1. amorphous HfO₂ with 6.7 OH per 100 Å² of surface, reaction O-H* + GaMe3 → O-GaMe2* + CH4 (GaMe3 = trimethylgallium) at a full inhibitor layer of butanethiol (bound by BuSH + OH* → C4H9S* + H2O; 3.3 per nm²), less one molecule per cell,, in-plane cell area 1.19 nm², pressure of the gas 10 Pa: transition-state theory on HSE06-D3(BJ)//r2SCAN+rVV10 (remark: not checked against measurements; one patch of a glass that a learned potential made; with estimated vibrations) Arrhenius activation energy of the reaction from the adsorbed state (250 °C) 1.01 eV, log10 of the rate constant of the reaction from the adsorbed state in s⁻¹ (250 °C) 3.4, log10 of the reverse rate constant in s⁻¹ (250 °C) 2.6, Arrhenius activation energy of desorption of the gaseous product (250 °C) 0.03 eV, log10 of the rate constant of desorption of the gaseous product in s⁻¹ (250 °C) 12.4, log10 of the reaction probability per collision (250 °C) -5.7
2. Co native oxide surface model: wurtzite CoO(0001), 5.7 OH/nm², all bridging, reaction O-H* + Hf(NMe2)4 → O-Hf(NMe2)3* + HNMe2 (Hf(NMe2)4 = tetrakis(dimethylamido)hafnium) at a full inhibitor layer of (dimethylamino)trimethylsilane (bound by SiMe3(NMe2) + H* → SiC3H9* + C2H7N; 2.8 per nm²), less one molecule per cell,, in-plane cell area 1.40 nm², pressure of the gas 10 Pa: transition-state theory on rev-vdW-DF2//r2SCAN+rVV10 (remark: not checked against measurements; this method nearly closes the oxide's gap; with estimated vibrations) Arrhenius activation energy of the reaction from the adsorbed state (250 °C) 0.01 eV, log10 of the rate constant of the reaction from the adsorbed state in s⁻¹ (250 °C) 13.0, log10 of the reverse rate constant in s⁻¹ (250 °C) 5.2, log10 of the reaction probability per collision (250 °C) -9.7